La2Zn5Si3 in P4mm by r2SCAN => occupation n_3p per Si atom 3.5, centroid of the occupied Si 3p PDOS (EF = 0) -3.64 eV
Pb5GeCl12 in C2/m by r²SCAN+rVV10 => occupation n_3p per Cl atom 5.4, DOS-weighted average of E − E_VBM over occupied Cl 3p states -2.27 eV
C14H11N3O4 in P2_1 by r²SCAN+rVV10 => occupation n_2p per N atom 3.0, DOS-weighted average of E − E_VBM over occupied N 2p states -6.52 eV
Zr2Ti3Sn4 in P21/c by r2SCAN => occupation n_5p per Sn atom 3.0, centroid of the occupied Sn 5p PDOS (EF = 0) -2.86 eV
La2Ag5Ga3 in Ibam by r2SCAN => occupation n_5d per La atom 2.1, centroid of the occupied La 5d PDOS (EF = 0) -2.09 eV, occupation n_4f per La atom 0.1, centroid of the occupied La 4f PDOS (EF = 0) -1.56 eV, occupation n_4d per Ag atom 9.7, centroid of the occupied Ag 4d PDOS (EF = 0) -5.11 eV
LaMg2AgAu4 in R-3m by r2SCAN => occupation n_5d per La atom 2.2, centroid of the occupied La 5d PDOS (EF = 0) -2.44 eV, occupation n_4f per La atom 0.2, centroid of the occupied La 4f PDOS (EF = 0) -2.21 eV, occupation n_4d per Ag atom 9.9, centroid of the occupied Ag 4d PDOS (EF = 0) -4.87 eV
Nb2InC in R3m by r2SCAN => occupation n_2p per C atom 3.1, centroid of the occupied C 2p PDOS (EF = 0) -4.71 eV
C8H5F3N2 in P3_2 by r²SCAN+rVV10 => occupation n_2p per F atom 5.1, DOS-weighted average of E − E_VBM over occupied F 2p states -6.06 eV